TaBr<sub>5</sub>(ads) on TaSi<sub>2</sub>(10-12) (Si-term., 6.5 CH<sub>3</sub>/nm² preadsorbed), supercell area of 1.53 nm²; r2SCAN+rVV10//rev-vdW-DF2 (remark: a rough estimate, and no saddle; the path's top lies elsewhere); ΔE<sub>pen</sub> of the molecule through the layer, relative to the free gas-phase molecule 0.96 eV
Ir(CH2CHCH2)3 adsorbed on Ir(211) precovered with 2.2 CH2CHCH2 per nm², 1.82 nm² cell; rev-vdW-DF2 (remark: a rough estimate, and no saddle; the path's top lies elsewhere); ΔE<sub>pen</sub> of the molecule through the layer, relative to the free gas-phase molecule 0.86 eV